Simulation summary

Q: What does HSE06 give for CaF2 (space group Pnma)?
A: The E_form is -4.0 eV/atom.
In the lab, CaF2 (Fm-3m) shows a formation enthalpy of -4.215 eV/atom (298 K).

Q: What does r2SCAN give for Li2RaSnS4 (space group I-42m)?
A: The net magnetization is 0.0 μB per atom.

Q: What does r2SCAN+rVV10 give for Cs2TeSe4 (space group Cmcm)?
A: The E_form is -0.8 eV/atom.

Task: estimate the r2SCAN result for KGd₂N₂ (space group #139).
Answer: modulus of rigidity 30 GPa and E 73 GPa

Task: estimate the r2SCAN+U result for Cs₂CdNiF₆ (space group #225).
Answer: net magnetization 0.0 μB per atom

Q: What does r2SCAN+U give for Ba₂CoO₄ (space group #14)?
A: The net magnetization is 0.0 μB per atom.

Task: estimate the r2SCAN+U result for Co₂O(SeO₄)Cl (space group #11).
Answer: net magnetization 0.0 μB per atom

Task: estimate the r2SCAN result for LiNbN₂ (space group #7).
Answer: density 4.70 g/cm3, decomposition energy ΔE_d (compound minus competing phases) 66 meV atom⁻¹ and atomisation energy per atom 5.47 eV/atom

Q: What does r2SCAN+U give for NaCo₂TeO₆ (space group #43) (remark: the magnetic order is undecided)?
A: The max. atomic moment is 2.60 μB, the volume magnetization μ_0M is 0.31 T and the FM stabilisation energy against the most favourable competing order is 1 meV per magnetic atom.

Task: estimate the r2SCAN+rVV10 result for NaCu₄O(PO₄)₂Cl (space group #14).
Answer: E_form -1.6 eV/atom

Q: What does r2SCAN give for LiLuS₂ (space group #166)?
A: The density is 5.26 g/cm3, the decomposition energy ΔE_d (compound minus competing phases) is -73 meV atom⁻¹ and the atomisation energy per atom is 5.05 eV/atom.

Q: What does r2SCAN give for Pa(BH₄)₄ (space group #121)?
A: The E_form is -0.2 eV/atom.